Simulation summary

At the the Bethe-Salpeter equation (on r2SCAN's bands) level, Cd(NH3)2Br2 (Cmm2) shows a lowest singlet exciton binding energy from the Bethe–Salpeter equation of 0.472 eV, an energy of the first bright exciton relative to the lowest singlet exciton of 105 meV, a total oscillator strength per unit volume of the lowest-energy bright exciton of 0.72 per nm³, a lowest bright exciton oscillator strength for optimally polarised light of 2.2 per nm³ and a singlet–triplet energy gap ΔEST of 294.0 meV.
According to r2SCAN+D4 with independent particles and r2SCAN+D4's gap, where absorption reaches 1 per μm, ZrZnN2 (R-3m) (remark: by direct transitions alone, 0.65 eV above the indirect gap) has a photon energy at which the absorption coefficient reaches 1 μm⁻¹ of 1.45 eV.
At the r2SCAN level, InGe3Si6 (I-4m2) (no spin) shows a volumetric mass density of 3.77 g/cm^3, an E_coh per atom of 4.15 eV per atom and a DOS at EF of 0.08 per eV per atom.
According to HSE06, ZnMgK2P2 (Pmmn) has a V/N of 26 Å3/atom.
According to HSE06, KGeSiH (P3m1) has a calculated bandgap energy of 2.2 eV.
At the HSE06+D3 level, tetragonal silver monoiodide (P4/nmm) shows a calculated bandgap energy of 2.3 eV. When AgI (phase not stated) is measured, the band gap is 2.8 eV (298 K).
According to r2SCAN+rVV10, Rb2CaH4 (I4/mmm) has a largest Brillouin scattering figure of merit n⁷p²/ρv of 86.0 10⁻⁹ m² s/kg, a pressure derivative of the average refractive index (dn/dP) of 14.29 10⁻³ per GPa, a largest stress-optical coefficient of 4.26 per TPa and a largest longitudinal-mode acousto-optic figure of merit of 2.82 10⁻¹⁵ s³/kg.
According to AMSET (r2SCAN's bands fitted to HSE06's, with spin-orbit coupling), Mg2Ba2GeN4 (Ibam) (temperature: 300, bands: hse06, carriers: electrons, doping: 19) has a μe (AMSET, 300 K) of 15 cm² V⁻¹ s⁻¹, an electron mobility μe at room temperature along the second-highest-mobility axis (AMSET) of 18 cm² V⁻¹ s⁻¹, a fraction of electron scattering due to polar phonons in the pure crystal at room temperature of 99 %, an inverse electron lifetime due to polar phonons in the impurity-free crystal at room temperature of 160.9 per ps, a μn from AMSET at room temperature and 10¹⁹ electrons/cm³ of 27 cm² V⁻¹ s⁻¹ and an electron conductivity σn at room temperature (10¹⁹ electrons/cm³, AMSET) of 43 S/cm.